{"compound": "hexagonal MgTl3", "space_group": "P6_3/mmc, hexagonal", "system": "+3% axial strain in the [11-20] direction", "method": "PET-OMAD-S (machine-learned potential)", "mean atomic volume [Å³/atom]": 26.6}
{"compound": "MgFe2O4", "space_group": "I41/amd", "system": "+0.8% biaxial strain in the (100) plane", "method": "rigid-ion Morse (force field)", "remark": "doubtful", "strain energy per atom [meV per atom]": 1.253, "direction-averaged in-plane stress σip (positive for tension) [GPa]": 2.423}
{"compound": "In2Ga2S3Se", "space_group": "P3m1", "system": "+1.5% biaxial strain in the (0001) plane, other dimensions held", "method": "PET-MAD-S 1.6+D3(BJ) (machine-learned potential)", "strain energy per atom [meV per atom]": 4.043, "direction-averaged in-plane stress σip (positive for tension) [GPa]": 1.703}
{"compound": "trigonal ordered Sn0.5Si1.5GeC", "space_group": "P3m1, trigonal", "system": "+1% isotropic strain within the (0001) plane", "method": "GFN1-xTB (tight binding)", "mean atomic volume [Å³/atom]": 17.7}
{"compound": "Li2GaAlO4", "space_group": "C2/m", "system": "+3% biaxial strain in the (001) plane, other dimensions held", "method": "r²SCAN", "strain energy per atom [meV per atom]": 14.95, "direction-averaged in-plane stress σip (positive for tension) [GPa]": 9.071}
{"compound": "tetragonal Al3Cu", "space_group": "P4/mmm, tetragonal", "method": "r²SCAN", "DOS within ~0.2 eV of EF [states/eV per atom]": 0.282}
{"compound": "Hf2Sn2TeS3Se4", "system": "sheet", "method": "PBE", "lattice constant a [Å]": 7.519, "b lattice parameter [Å]": 13.64, "average nearest-neighbor distance [Å]": 2.590, "thickness excluding van der Waals radii [Å]": 3.369, "shortest bond length from Hf to its first coordination sphere [Å]": 2.441, "distance from Hf to its farthest first-shell neighbor [Å]": 3.005}
{"compound": "tetragonal Sc2MgSi2", "space_group": "P4mm, tetragonal", "method": "PET-OMAD-S+D3(BJ) (machine-learned potential)", "enthalpy of formation [eV/atom]": 0.01}
{"compound": "ZnCd3Se4", "space_group": "I-42m", "system": "-0.8% uniaxial strain along [110]", "method": "PBE+D3(BJ)", "lowest zone-center optical phonon frequency (negative if imaginary) [cm⁻¹]": 30.09}
{"compound": "orthorhombic Fe3V3Ta6C2", "space_group": "Imm2, orthorhombic", "method": "PBE", "mean atomic volume [Å³/atom]": 13.7}
{"compound": "orthorhombic ordered Mg0.5Zn0.5O", "space_group": "Cmmm, orthorhombic", "system": "+0.8% isotropic strain within the (001) plane", "method": "PBE", "lattice constant a [Å]": 7.931, "b lattice parameter [Å]": 7.953, "unit-cell edge length c [Å]": 3.276, "mass per unit volume [g/cc]": 3.911, "average nearest-neighbor distance [Å]": 1.973, "shortest bond length from O to its first coordination sphere [Å]": 1.962}
{"compound": "hexagonal B2NAs", "space_group": "P-6m2, hexagonal", "system": "in the unit cell of B2NP", "method": "rev-vdW-DF2", "directionally averaged hole effective mass (harmonic mean) [m₀]": 0.074}
{"compound": "4H-Ag", "space_group": "P63/mmc", "method": "LDA", "N(EF) [states/eV per atom]": 0.264}
{"compound": "hexagonal ordered W0.5Mo0.5SSe", "space_group": "P-6m2, hexagonal", "system": "(0001) in-plane biaxial strain of -3.6%, no out-of-plane cell relaxation", "method": "rev-vdW-DF2", "strain energy per atom [meV per atom]": 43.95, "direction-averaged in-plane stress σip (positive for tension) [GPa]": -10.73}
{"compound": "corundum-type divanadium trioxide", "system": "+2% axial strain in the [1-100] direction", "method": "r²SCAN", "net magnetization [μB per atom]": 0.00}
{"compound": "cubic CdLi3", "space_group": "Fm-3m, cubic", "system": "in the unit cell of Li3Pt", "method": "PBEsol", "lowest zone-center optical phonon frequency (negative if imaginary) [cm⁻¹]": 268.3}